Computed values

PbSb2O6-type SrSb2O6 (P-31m); GGA-PBEsol; shear modulus (Hill average) 47.72 GPa; Young's modulus (Hill average) 123.2 GPa; elastic constant C11 226.4 GPa; elastic constant C12 106.8 GPa; elastic constant C13 52.99 GPa
pyrite-type FeTe2; PET-OMAD-S (machine-learned potential); shear modulus (Hill average) 78.04 GPa; Young's modulus (Hill average) 189.1 GPa; elastic constant C11 228.0 GPa; elastic constant C12 49.80 GPa; elastic constant C44 71.43 GPa; Poisson's ratio (Hill average) 0.211
Sr3Ga3Si2GeH3 (R3, no. 146); PET-OMAD-S (machine-learned potential); shear modulus (Hill average) 36.55 GPa; Young's modulus (Hill average) 88.51 GPa; highest zone-centre vibration of the computed cell 1107 cm⁻¹; energy of mixing from SrGaGeH and SrGaSiH in the P3m1 structure -0.140 meV/atom; Poisson's ratio (Hill average) 0.211; longitudinal speed of sound in a polycrystal 4.662 km/s
ordered ZnS0.5Te0.5 (R3m, no. 160), +1.5% biaxial strain in the (0001) plane; GGA-PBEsol; shear modulus (Hill average) 26.99 GPa; Young's modulus (Hill average) 69.64 GPa; elastic constant C11 94.67 GPa; elastic constant C12 34.30 GPa; elastic constant C13 32.90 GPa